DFT results

Calculations on K4H4TeSSe2 in Cm with PET-OMat-S+D3(BJ) (machine-learned potential) yield a lowest optical-branch frequency at the BZ center (negative for an imaginary mode) of 32.12 cm^-1.
With PET-MAD-S 1.6 (machine-learned potential), we obtain for Tl6Si5 in R-3c (remark: without LO-TO splitting) a highest phonon wavenumber at q = 0 (without LO–TO splitting) of 413 cm^-1.
Calculations on ordered RbKAgAs0.5P0.5 in Pm with DD-RSH-CAM yield a calculated energy band gap of 2.1 eV.
Calculations on CoNi2Ag in R-3m with HSE06 (remark: doubtful: the cells may be in different spin or electronic states, so their differences needn't come from the stated change) yield a volume of 14 A^3/atom.